Within LAK on r2SCAN geometries, GaAs (F-43m) with Y on 1.56% of the Ga sites (3.4×10²⁰ cm⁻³) (periodic array of neutral dopants, at the undoped r2SCAN lattice, no spin-orbit coupling) (remark: the same calculation in HSE06 missed its lab check) is found to have a calculated Δ(EC − EV) on doping for the host-like band edges of 0.038 eV.
The reaction O-Si(NCO)3* + NH3 → O-Si(NCO)2(NH2)* + HNCO (co-reactant's ligand exchange; following O-H* + Si(NCO)4 → O-Si(NCO)3* + HNCO; the grafted Si is bonded to one O of the surface) on α-cristobalite SiO2(101) with a single-silanol surface concentration of 4.9 × 10¹⁴ cm⁻² (1.63 nm² cell) was studied in r2SCAN+rVV10 (remark: the reference surface relaxed to a lower form), where its ΔZPE of adsorption prior to reaction equals 0.17 eV.
Within TASK on r2SCAN+rVV10 geometries, HfS2 (P-3m1) with V on 11.1% of the Hf sites (1.7×10²¹ cm⁻³) (bulk layered crystal, periodic array of neutral dopants, at the undoped r2SCAN+rVV10 lattice, no spin-orbit coupling) (remark: not checked against measurements) is found to have a magnetic moment per dopant atom of 1 Bohr magnetons, a V magnetic moment of 1.38 Bohr magnetons and a magnetic moment μNN on the neighbors of V of -0.30 Bohr magnetons.
Zirconium diffusion via vacancies in RuAl (Pm-3m, No. 221) (starting from Zr on Ru's site and a vacancy of Ru, whose lowest pair has Zr moved to Al's site) was studied in RPBE on r2SCAN geometries (remark: not checked against measurements; the host rearranges differently round the pair and the lone vacancy), where its solute–vacancy binding energy (positive = attractive) equals 0.32 eV.
An O atom (bonded to 1 In and 3 Zn; 3.53 Å from the defect) at interstitial H (charge +1; as a hydroxyl; nearest metals Zn at 2.4 Å, Zn at 2.5 Å, In at 2.6 Å, Zn at 2.6 Å and Zn at 3.0 Å) in amorphous oxide of In and Zn in the atomic ratio 2:1 was studied in DFT-r2SCAN (remark: such values missed their lab check; a learned potential made the glass), where its ¹⁷O NMR quadrupolar coupling parameter C_Q equals 1.85 MHz and its electric field gradient asymmetry parameter equals 0.80.
substitutional nitrogen (N_O) near the interface in an amorphous Al2O3-on-In3GaZn2O8 stack, both layers amorphous (0.1 Å into the amorphous In3GaZn2O8 from interface 1, at a site bonded to 1 Al + 1 Ga + 1 In) was studied in HISS (remark: one site in one model; not converged with the cell's size; the same calculation in HSE06 missed its lab check), where its effective correlation energy U (negative for negative-U behavior), charge state 0 equals 0.41 eV.
a shorted capacitor of polar (Pca21) Hf0.5Zr0.5O2 (001) between RuAl(110) electrodes (8 cation planes thick, ordered alloy, CsCl-type RuAl strained to fit the film, abrupt single-domain model, polarization counted from cubic fluorite, with 1/2 O added for each outermost cation at its top interface, polarized toward the top interface) was studied in TASK on r2SCAN+rVV10 geometries (remark: not checked against measurements), where its n-type Schottky barrier shift at the top interface with respect to the stoichiometric case equals -0.08 eV.
the splitting of an adsorbed H2 molecule into 2 H adatoms on N-precovered Ir(111), N coverage 5.8 nm⁻² (1.03 nm² cell) was studied in RPBE//rev-vdW-DF2 (remark: a stray imaginary mode, so a lower structure may lie near; the saddle is mainly another motion than the bond's breaking), where its reaction barrier measured from the adsorbed reactant equals 0.12 eV.